Simulation summary

r2SCAN-D4/SMD//B3LYP-D4 run on the aqueous cleavage of the Si-Si bond of SiH(OH)2-SiH3 (a cluster model of silicon) by HF, 3 further explicit waters, etchant at 1 mol/L, associative path (remark: this method missed its lab check; the change with temperature is unreliable) finished: log10 of the Eyring rate per bond in s⁻¹ (80 °C, 1 mol/L of etchant) = 2.0
HSE06 hybrid DFT run on substitutional N on the O site in amorphous In-Zn-O (In:Zn = 1:3), fourfold oxygen site, bonds before substitution 1.95, 1.99 and 2.04 Å to Zn and 2.08 Å to In, εF at the CBM, ½N₂ and ½O₂ as references (remark: a learned potential made the glass; not checked against measurements, and a related check on crystals missed; a single hole may be bound too weakly; one site in one model; may include the glass's own relaxation) finished: formation energy (charge 0) = 4.77 eV
ωB97M-V//ωB97X-D3(BJ) run on gaseous IrOF3⁺, cation of: trifluorooxoiridium finished: ground-state spin multiplicity = 2
CCSD(T)//PBE0-D3(BJ) run on gas-phase reaction RhCp(vtms)(CO) → RhCp(CO) + SiMe3(vinyl), vtms: vinyltrimethylsilane (remark: not checked against measurements; a ground state's spin is unsure) finished: bond dissociation enthalpy at 298 K = 215.4 kJ/mol
r2SCAN+rVV10 run on anatase TiO2, (100) film at -1% biaxial strain, space group Imma (remark: not checked against measurements) finished: mean bond length of Ti = 1.939 Å, shortest bond of Ti = 1.911 Å, effective coordination number of Ti = 6, largest displacement of Ti from its ideal site = 0.02 Å, largest displacement of O from its ideal site = 0.01 Å
rev-vdW-DF2 on r2SCAN+rVV10 geometries run on amorphous Al2O3, reaction Al-O + CH3OH → Al-OCH3 + H-O of one molecule with one Al-O bond, at the bond with the lowest transition state found (remark: barely checked against measurements; a learned potential made the glass; probably about 0.2 eV too low, to judge by coupled cluster on molecules; the search is unsure in glasses with a metal; the molecule may have easier ways to react; the attacked bond doesn't fully break; a higher saddle may lie on the way) finished: activation barrier (from the molecule's lowest state beside the bond) = 0.03 eV
r2SCAN meta-GGA run on monoclinic (P21/c) Hf0.5Zr0.5O2 with La on 12.5% of the cation sites and W on 6.25% of the cation sites, stress-free, one quasi-random Hf13Zr13La4W2O64 cell (remark: not checked against measurements; the monoclinic phase is strongly distorted) finished: mean optical permittivity = 4.73
ωB97X-D3(BJ) run on gaseous SnMe(vinyl)⁻, doublet, anion of: methyl(vinyl)tin finished: Hirshfeld charge on the Sn atom = -0.28 e, Hirshfeld charge on the methyl ligand = -0.31 e, Hirshfeld charge on the vinyl ligand = -0.41 e, Hirshfeld spin population on the Sn atom = 0.80, Hirshfeld spin population on the methyl ligand = 0.06, Hirshfeld spin population on the vinyl ligand = 0.14
r2SCAN meta-GGA run on cubic Y₂O₃ (Ia3̄), gold dopant on an yttrium site, Wyckoff position 24d, coordinated by 6 O at an average distance of 2.28 Å (remark: the spin is unsure) finished: unpaired electrons (charge +2) = 0.0, unpaired electrons (charge +1) = 1, unpaired electrons (charge 0) = 0.0, unpaired electrons (charge -2) = 0.0
LAK on r2SCAN geometries run on a-InGaZnO₄ obtained at a quenching rate of 270 K ps⁻¹, H atom (of a hydroxyl; nearest O at 1.016 and 1.57 Å; its O has Ga at 1.91 Å (which has 3 O), In at 2.31 Å (6 O), In at 2.44 Å (5 O)) at interstitial H (charge -1; as a hydroxyl; nearest metals Ga at 2.3 Å, Ga at 2.6 Å, In at 2.9 Å, Ga at 2.9 Å and Zn at 3.0 Å) (remark: such values missed their lab check, which had only other elements; a learned potential made the glass; metals trap two of the electrons, and in HSE06 such forms are almost never as stable as charge +1; includes a lasting rearrangement of the glass) finished: quadrupole coupling C_Q of ²H = 0.162 MHz, field-gradient asymmetry η = 0.12
rev-vdW-DF2 run on a parallel bilayer of InSe in AbbA AbbA stacking, under a vertical pressure of 2 GPa, sites lettered from the bottom, anions in capitals (remark: not checked against measurements; sensitive to the choice of valence shells) finished: energy (enthalpy) relative to AbbA BccB stacking = 221.20 meV per unit cell, interlayer spacing between the facing atomic planes = 3.456 Å
LDA on r2SCAN+rVV10 geometries run on a free-standing (-111) film of 3 cation layers cut from monoclinic (P21/c) HfO2, in-plane lattice relaxed, with areas as cut, bare (remark: not checked against measurements) finished: surface energy (mean of both faces) = 1.3 J/m², energy relative to the bulk monoclinic (P21/c) phase = 589.1 meV per cation, magnitude of the difference between its faces' vacuum levels = 0.00 eV